[HSE06 (relaxed in HSE06)] N on O's site in amorphous In-Ga-Zn oxide (In:Ga:Zn = 3:2:1), at an O site originally bonded to Ga at 1.97 Å, In at 2.12 Å, In at 2.19 Å, In at 2.22 Å (remark: a learned potential made the glass; not checked against measurements, and a related check on crystals missed; one site in one model): incorporation energy of ½N₂ into the O vacancy (initial charge 0, final charge -1, Fermi energy at the CBM, negative if exothermic) = 0.40 eV, incorporation energy of ½N₂ into the O vacancy (initial charge +2, final charge -1, Fermi energy at the CBM, negative if exothermic) = 0.45 eV